Crystal & Symmetry & Case & Theory & Work function [eV] \\
\hline
(221)-oriented FeAl6 surface & Cmcm & spin-unpolarized & r2SCAN & 4.4 \\
AgTe5 & Cmcm & (023) surface & r2SCAN+rVV10 & 5.1 \\